Calculated properties

Within RPBE on r2SCAN+rVV10 geometries, single Sc atom on free-standing ML 1H-WS2 with a pair of nearest-neighbour vacant S columns (remark: not checked against measurements) is found to have a ΔE‡ for passage through the sheet, relative to the landing site of 3.45 eV.
Within rev-vdW-DF2, 2,2,6,6-tetramethyl-3,5-heptanedione (enol) adsorbed on bare β-Mo2N(001) (coverage 0.69 per nm², intact) (remark: the same calculation in r2SCAN+rVV10 missed its lab check; the surface is metastable, as it has a lower form) is found to have an adsorption energy E_ads (negative = exothermic) of -2.80 eV.
Within RPBE//r2SCAN+rVV10, the removal of one surface atom as InF(g) on initially bare InP(110) surface at HF coverage of 0.7 nm⁻² (1.47 nm² cell) (remark: not checked against measurements; an upper bound) is found to have an E_removal (easiest site found, any ligands from the surface) of 1.55 eV.
Within HSE, wz-GaN:Mg,Sn with 8.33% Mg and 8.33% Sn as percentages of all cation sites (stress-free, one quasi-random Ga40Mg4Sn4N48 cell, single domain) (remark: not checked against measurements) is found to have a C11 of 338 GPa, a C12 of 127 GPa, a C13 of 96 GPa, a C33 of 351 GPa and a C44 of 91 GPa.
Within r2SCAN+rVV10, Mo(110), with half a layer of O in threefold hollows (2×1), after adsorbing 14.3 F per nm² (1.12 nm² cell) (remark: a rebuilt layer, which a real surface needn't reach; from a provisional projection) is found to have a mean ICOHP for F-Mo pairs where the added F binds to 2 Mo of -3.03 eV and a mean F-Mo bond order (ICOBI) for added F bonded to 2 Mo of 0.34.
the gas-phase dissociation SnMe2Br2 → SnMe2Br + Br was studied in ωB97M-V//ωB97X-D3(BJ) (remark: not checked against measurements), where its energy required to break the bond at T = 0 K equals 3.41 eV.
The removal of one surface atom as NH3(g) on AlN(10-10), with one F on each top Al and one H on each top N, after adsorbing 6.5 HF per nm² (0.93 nm² cell) was studied in RPBE//r2SCAN+rVV10 (remark: not checked against measurements; a rebuilt layer, which a real surface needn't reach; an upper bound), where its E_removal (easiest site found, any ligands from the surface) equals 0.88 eV.
Within ωB97M-V//ωB97X-D3(BJ), gaseous Ru(acac)2(CO) (name: bis(acetylacetonato)(carbonyl)ruthenium) (remark: not checked against measurements) is found to have a vertical ionization potential of 7.30 eV, an adiabatic ionization energy of 6.97 eV and an EA_ad of 1.07 eV.
Within rev-vdW-DF2, the step in which adsorbed CH3C(C)O and adsorbed O react to give adsorbed CH2C(C)O and adsorbed OH on Ru(10-15) is found to have a transition-state C–H bond length for the bond being broken of 1.47 Å, a H-O separation at the saddle point for the nascent bond of 1.19 Å, a ν‡ (magnitude of the imaginary frequency, fixed slab) of 1273 cm⁻¹, a net atomic Bader charges summed over the adsorbate in the transition state of -1.52 e and a zero-point energy correction to the forward activation energy of -0.14 eV.
Ru4Al13 [C2/m] was studied in r2SCAN+rVV10//rev-vdW-DF2 (remark: not checked against measurements), where its harmonic formation free energy at 200 °C equals -0.539 eV atom⁻¹, its harmonic formation free energy at 300 °C equals -0.536 eV atom⁻¹ and its harmonic formation free energy at 400 °C equals -0.533 eV atom⁻¹.
Within B2GP-PLYP-D3(BJ)//ωB97X-D3(BJ), the gas-phase dissociative electron attachment e⁻ + ScCl2(OiPr) → ScCl2 + OiPr⁻ (remark: not checked against measurements) is found to have a thermodynamic energy threshold E_thr at 0 K of 3.63 eV.
Within r2SCAN+rVV10, rutile TiO2 with 2 Sc for Ti and 1 O vacancy in 8 formula units (lowest arrangement found, (101) film clamped to the lattice of RuO2, space group P1) (remark: not checked against measurements) is found to have an effective number of nearest neighbors around Sc of 6, a maximum Sc displacement from the ideal position of 0.09 Å and a maximum O displacement from the ideal position of 0.21 Å.
Ag [Fm-3m] (in tension along [110], other stresses relaxed) was studied in RPBE, where its true tensile stress at 1% strain equals 0.57 GPa, its true tensile stress at 2.5% strain equals 1.29 GPa, its true tensile stress at 5% strain equals 1.94 GPa, its true tensile stress at 6.2% strain equals 2.08 GPa, its true tensile stress at 7.5% strain equals 2.15 GPa and its true tensile stress at 8.8% strain equals 2.12 GPa.
MoCl5 adsorbed on a full inhibitor layer of ethanethiol (bound by EtSH → C2H5S* + ½ H2; 6.1 per nm²) on bare W(110) (1.48 nm² cell, gas at 10 Pa) was studied in transition-state theory on rev-vdW-DF2//r2SCAN+rVV10 (remark: not checked against measurements; each molecule is taken to wait as the bound ion; the adsorbed precursor is ionized, so this holds only at about one per cell; with estimated vibrations), where its log10 of the equilibrium fractional coverage by the intact molecule at 400 °C, ignoring reactions equals -3.5.
Within r²SCAN, Hf3Ir5B2 [P4/mbm] (r2SCAN structure) is found to have a ρλ along the a axis at constant λ of 304 ×10⁻¹⁶ Ω m², a ρλ along the c axis at constant λ of 5.56 ×10⁻¹⁶ Ω m² and a product of bulk resistivity and electron mean free path ρ0λ (constant λ, conductivity averaged over directions) of 16.1 ×10⁻¹⁶ Ω m².
the gas-phase reaction SiCl3(OMe) → SiCl3 + OMe was studied in a collision-limit estimate on CCSD(T)//PBE0-D3(BJ) (remark: not checked against measurements), where its common logarithm of an upper bound on the high-pressure-limit rate constant in s⁻¹ at 200 °C equals -35.9, its common logarithm of an upper bound on the high-pressure-limit rate constant in s⁻¹ at 300 °C equals -26.3 and its common logarithm of an upper bound on the high-pressure-limit rate constant in s⁻¹ at 400 °C equals -19.6.
The reaction MoO2Cl2 → MoO2Cl* + Cl* at a full inhibitor layer of acetic acid (bound by AcOH → C2H3O2* + ½ H2; 6.7 per nm²) on clean copper (111) surface (1.48 nm² cell) was studied in r2SCAN+rVV10 (remark: not checked against measurements; the inhibitors move aside, over an unknown barrier), where its ΔE_rxn (separated reactants → adsorbed products) equals -1.02 eV.
Li2La2Ge3 [Cmcm] (r2SCAN structure, axes a < c < b) was studied in GGA-PBEsol, where its ballistic conductance per unit area across the (001) plane equals 0.127 ×10¹⁵ S/m², its ballistic conductance per unit area across the (100) plane equals 0.128 ×10¹⁵ S/m², its ballistic conductance per unit area across the (010) plane equals 0.0678 ×10¹⁵ S/m², its ballistic conductance per unit area across the (110) plane equals 0.127 ×10¹⁵ S/m², its ballistic conductance per unit area across the (101) plane equals 0.129 ×10¹⁵ S/m² and its ballistic conductance per unit area across the (011) plane equals 0.122 ×10¹⁵ S/m².
Within rev-vdW-DF2, the reaction Ir(acac)2* + O* → Ir(acac)* + CH3C(O)2CHC(CH3)O* on Ir(111) (acac: acetylacetonate) (remark: the saddle is only one stage's, and another may be higher; a lower path, on which other bonds change too, may exist; a much lower path may exist; DFT didn't follow the whole path) is found to have a transition-state Ir–O bond length for the bond being broken of 2.15 Å, a C-O separation at the saddle point for the nascent bond of 1.94 Å, a ν‡ (magnitude of the imaginary frequency, fixed slab) of 230 cm⁻¹, a net atomic Bader charges summed over the adsorbate in the transition state of -1.19 e and a zero-point energy correction to the forward activation energy of -0.13 eV.
Within TASK on r2SCAN geometries, InGaZnO4 (R3m) with Y on 25% of the Zn sites (3.1×10²¹ cm⁻³) (crystal with Ga and Zn in separate layers, periodic array of neutral dopants, at the undoped r2SCAN lattice, no spin-orbit coupling) (remark: the same calculation in HSE06 missed its lab check) is found to have a cc component of the optical mass tensor for undoped host bands rigidly filled to the same electron density of 1.07 mₑ and an optical effective mass normal to c of the undoped host at the same electron density in the rigid-band approximation of 0.549 mₑ.
The band of the Si-O stretch of OH bonded to Si (mixed with the motion of the slab's own bonds; 4 modes per cell) at the reacting site before the step O-H* + SiMe3(NMe2) → O-SiMe2(NMe2)* + CH4 on amorphous SiO2 with 4.1 OH per nm² (1.5 nm² cell) was studied in r2SCAN+rVV10 (remark: one small patch, and a learned potential made the glass), where its ⟨d⟩ of the stretching bonds equals 1.619 Å, its longitudinal Cartesian force constant between the bonded atoms equals 28.0 eV/Å² and its relative contribution of the named vibration to the band equals 62 %.
Within PBE0-D3(BJ)//ωB97X-D3(BJ), ion-pair production in the gas phase (e + NiCl2(C2H4) → NiCl(C2H4)⁺ + Cl⁻ + e) (remark: not checked against measurements) is found to have a thermodynamic energy threshold E_thr at 0 K of 7.72 eV.
Within LDA, 4L-MoSe2 with stacking order AbA-BaB-AcA-CaC (sites lettered from the bottom, anions in capitals) (remark: not checked against measurements) is found to have a difference in mean electrostatic potential at the atomic sites (layer 2 minus layer 1, counted from the bottom) of 12.6 mV, a difference in mean electrostatic potential at the atomic sites (layer 3 minus layer 2, counted from the bottom) of -65.1 mV and a difference in mean electrostatic potential at the atomic sites (layer 4 minus layer 3, counted from the bottom) of -16.0 mV.
one Zn atom on free-standing monolayer h-BN with a four-atom hole (one N and its three neighbours) (where it lands, in a periodic sheet of 68 atoms) was studied in r2SCAN+rVV10, where its absolute HOMO level on the vacuum scale, atom side equals -6.04 eV and its LUMO energy relative to the vacuum level on the atom's side equals -5.43 eV.